First-principles data

Crystal & Space group & Functional & Calculated E$_{g}$ (incl. any SOC shift) − small electron polaron level depth [eV] \\
\hline
langasite-type CTGS & - & derived from HSE06, and from the study of self-trapping (r2SCAN, with the carrier's self-interaction removed), with any spin-orbit correction & 3.96 \\
TiCaLi$_{2}$O$_{4}$ & I$\bar{4}$2m & derived from HSE06, and from the study of self-trapping (r2SCAN, with the carrier's self-interaction removed), with any spin-orbit correction & 4.29 \\